DFT results

perovskite BaTiO3 ((111) film at +2% biaxial strain, space group Cm, pseudocubic axes a ≤ b ≤ c) was studied in PBEsol (remark: the same calculation in PBEsol on the r2SCAN+rVV10 structure missed its lab check), where its ε∞ along a equals 5.70, its optical dielectric constant along the b axis equals 5.67 and its ε∞ (E ∥ c) equals 5.67.
Within PBEsol on r2SCAN+rVV10 geometries, a (111) rs-SrO/rs-BaO SL (stress-free R-3m phase, 1/1 cation-plane repeat, referred to the pseudocubic cell with a ≤ b ≤ c) (remark: this method missed its lab check) is found to have an ε∞ along a of 4.12, an optical dielectric constant along the b axis of 4.12 and an ε∞ (E ∥ c) of 4.12.